1. hexagonal ordered Mo₀.₅W₀.₅S₂ [P-6m2], -1% biaxial strain in the (0001) plane: optB88-vdW (remark: without LO-TO splitting) ω_max(Γ) 456 cm⁻¹